Simulation summary

[ωB97X-D3(BJ)] gaseous Ti(GeH3)Cl3⁻, doublet, anion of: trichloro(germyl)titanium: Hirshfeld charge on Ti = 0.22 e, Hirshfeld charge on the germyl ligand = -0.33 e, min. signed Hirshfeld charge on one Cl atom = -0.30 e, highest q_Hirshfeld among the Cl atoms = -0.27 e, Hirshfeld spin density on Ti = 0.92, Hirshfeld spin population on the germyl ligand = 0.01
[ωB97X-D3(BJ)] gaseous TiCl3(OSiH3)⁻, doublet, anion of: trichloro(siloxo)titanium: Hirshfeld charge on Ti = 0.35 e, min. signed Hirshfeld charge on one Cl atom = -0.33 e, highest q_Hirshfeld among the Cl atoms = -0.32 e, Hirshfeld charge on the siloxo ligand = -0.37 e, Hirshfeld spin density on Ti = 0.89, lowest Hirshfeld atomic spin density among the Cl atoms = 0.03
[ωB97X-D3(BJ)] gaseous Ti(NEtMe)2⁺, doublet, rearranged, cation of: bis(ethylmethylamido)titanium: Hirshfeld charge on Ti = 0.59 e, Hirshfeld spin density on Ti = 1.00
[ωB97X-D3(BJ)] gaseous Ti(OH)3⁺, singlet, cation of: trihydroxotitanium: Hirshfeld charge on Ti = 1.08 e, net Hirshfeld charge per coordinated OH group = -0.03 e
[ωB97X-D3(BJ)] gaseous TiCl2(OEt), name: dichloro(ethoxo)titanium: Hirshfeld charge on Ti = 0.53 e, charge on each chlorine atom by Hirshfeld partitioning = -0.22 e, ethoxide ligand charge (Hirshfeld) = -0.10 e, Hirshfeld spin density on Ti = 0.99, unpaired spin population on each chlorine from Hirshfeld analysis = 0.01, Hirshfeld (stockholder) spin population on the OCH₂CH₃ ligand = 0.00
[ωB97X-D3(BJ)] gaseous Ti(OEt)3⁺, singlet, cation of: triethoxotitanium: Hirshfeld charge on Ti = 0.93 e, Hirshfeld charge on each ethoxo ligand = 0.02 e
[ωB97X-D3(BJ)] gaseous Ti(NEtMe)3, name: tris(ethylmethylamido)titanium: Hirshfeld charge on Ti = 0.43 e, Hirshfeld charge on each ethylmethylamido ligand = -0.14 e, Hirshfeld spin density on Ti = 0.96, Hirshfeld spin population on each ethylmethylamido ligand = 0.02
[ωB97X-D3(BJ)] gaseous TiMe3⁻, triplet, anion of: trimethyltitanium (remark: a ground state's spin is unsure): Hirshfeld charge on Ti = 0.22 e, sum of Hirshfeld atomic charges within each CH3 ligand = -0.41 e, Hirshfeld spin density on Ti = 1.85, sum of Hirshfeld atomic spin populations within each CH3 ligand = 0.06
[ωB97X-D3(BJ)] gaseous Ti(OMe)3⁻, singlet, anion of: trimethoxotitanium (remark: more diffuse functions might bind the anion more): Hirshfeld charge on Ti = 0.10 e, charge on each OCH3 ligand (Hirshfeld) = -0.37 e
[ωB97X-D3(BJ)] gaseous Ti(NH2)3⁺, singlet, cation of: triamidotitanium: Hirshfeld charge on Ti = 0.91 e, q_Hirshfeld per amido ligand = 0.03 e
[ωB97X-D3(BJ)] gaseous TiCl2(NH2)2⁻, doublet, anion of: diamidodichlorotitanium: Hirshfeld charge on Ti = 0.30 e, charge on each chlorine atom by Hirshfeld partitioning = -0.39 e, q_Hirshfeld per amido ligand = -0.26 e, Hirshfeld spin density on Ti = 0.90, unpaired spin population on each chlorine from Hirshfeld analysis = 0.03, Hirshfeld spin on each NH2 group = 0.02
[ωB97X-D3(BJ)] gaseous TiCl4(CO), name: carbonyltetrachlorotitanium: Hirshfeld charge on Ti = 0.39 e, min. signed Hirshfeld charge on one Cl atom = -0.12 e, highest q_Hirshfeld among the Cl atoms = -0.11 e, q_Hirshfeld(CO) = 0.10 e
[ωB97X-D3(BJ)] gaseous TiOCl⁻, triplet, anion of: chlorooxotitanium: Hirshfeld charge on Ti = -0.02 e, Hirshfeld charge on O = -0.56 e, Hirshfeld charge on Cl = -0.42 e, Hirshfeld spin density on Ti = 1.99, Hirshfeld spin density on O = -0.03, Hirshfeld spin density on Cl = 0.04
[ωB97X-D3(BJ)] gaseous TiCpH⁻, quartet, anion of: (cyclopentadienyl)hydridotitanium (remark: a ground state's spin is unsure; more diffuse functions might bind the anion more): Hirshfeld charge on Ti = -0.13 e, charge on the Cp moiety from Hirshfeld population analysis = -0.57 e, Hirshfeld charge of the lone H atom attached to the central Ti atom = -0.29 e, Hirshfeld spin density on Ti = 2.48, total Hirshfeld spin population of the C5H5 fragment = 0.51, Hirshfeld spin population on the terminal H atom bonded to the central Ti = 0.01
[ωB97X-D3(BJ)] gaseous TiCl3(OSiMe3)⁻, doublet, anion of: trichloro(trimethylsiloxo)titanium: Hirshfeld charge on Ti = 0.35 e, min. signed Hirshfeld charge on one Cl atom = -0.34 e, highest q_Hirshfeld among the Cl atoms = -0.33 e, Hirshfeld charge on the trimethylsiloxo ligand = -0.36 e, Hirshfeld spin density on Ti = 0.89, lowest Hirshfeld atomic spin density among the Cl atoms = 0.02
[ωB97X-D3(BJ)] gaseous TiS⁻, doublet, anion of: titanium monosulfide: Hirshfeld charge on Ti = -0.37 e, Hirshfeld charge on S = -0.63 e, Hirshfeld spin density on Ti = 1.09, Hirshfeld spin density on S = -0.10
[ωB97X-D3(BJ)] gaseous TiCl4⁻, doublet, anion of: titanium tetrachloride: Hirshfeld charge on Ti = 0.26 e, charge on each chlorine atom by Hirshfeld partitioning = -0.31 e, Hirshfeld spin density on Ti = 0.89, unpaired spin population on each chlorine from Hirshfeld analysis = 0.03
[ωB97X-D3(BJ)] gaseous TiCl4⁺, doublet, cation of: titanium tetrachloride: Hirshfeld charge on Ti = 0.57 e, min. signed Hirshfeld charge on one Cl atom = 0.05 e, highest q_Hirshfeld among the Cl atoms = 0.17 e, Hirshfeld spin density on Ti = -0.03, lowest Hirshfeld atomic spin density among the Cl atoms = 0.01, most positive spin population of an individual chlorine atom from Hirshfeld analysis = 0.51
[ωB97X-D3(BJ)] gaseous TiCp(NH2), name: amido(cyclopentadienyl)titanium: Hirshfeld charge on Ti = 0.34 e, charge on the Cp moiety from Hirshfeld population analysis = -0.10 e, Hirshfeld partial charge on the amido ligand = -0.24 e, Hirshfeld spin density on Ti = 1.81, total Hirshfeld spin population of the C5H5 fragment = 0.16, Hirshfeld ρ_spin(NH2) = 0.03
[ωB97X-D3(BJ)] gaseous TiCl3(OPh), name: trichloro(phenoxo)titanium: Hirshfeld charge on Ti = 0.49 e, charge on each chlorine atom by Hirshfeld partitioning = -0.14 e, Hirshfeld charge on the phenoxo ligand = -0.06 e
[ωB97X-D3(BJ)] gaseous TiO(OH)2, name: dihydroxooxotitanium: Hirshfeld charge on Ti = 0.83 e, Hirshfeld charge of the lone O atom attached to the central Ti atom = -0.42 e, net Hirshfeld charge per coordinated OH group = -0.20 e
[ωB97X-D3(BJ)] gaseous TiF(NH3)⁺, triplet, cation of: amminefluorotitanium: Hirshfeld charge on Ti = 0.90 e, Hirshfeld charge on F = -0.26 e, net Hirshfeld charge on coordinated NH₃ = 0.36 e, Hirshfeld spin density on Ti = 1.93, Hirshfeld spin density on F = 0.03, Hirshfeld spin population on the NH3 ligand = 0.05
[ωB97X-D3(BJ)] gaseous Ti(NH2)(NMe2)2⁺, singlet, cation of: amidobis(dimethylamido)titanium: Hirshfeld charge on Ti = 0.78 e, Hirshfeld partial charge on the amido ligand = -0.04 e, Hirshfeld charge per dimethylamido ligand = 0.13 e
[ωB97X-D3(BJ)] gaseous Ti(O)H, name: hydridooxotitanium: Hirshfeld charge on Ti = 0.68 e, Hirshfeld charge on O = -0.46 e, Hirshfeld charge on H = -0.22 e, Hirshfeld spin density on Ti = 1.04, Hirshfeld spin density on O = -0.05, Hirshfeld spin density on H = 0.01